Crystal; Space group; Functional; Calculated E_g [eV]; expt.
CaAgTe2; P63/mmc; r2SCAN; 0.00; -
MgSiO3; P21, monoclinic; r2SCAN; 5.19; MgSiO3 (enstatite, Pbca): band gap = 8.8 eV (300 K, normal-incidence specular reflectance)
CsMn4AsTe3; Amm2, orthorhombic; r²SCAN+rVV10; 1.28; -
argutite (GeO2); -; HSE06; 3.82; band gap = 4.68 eV (rutile)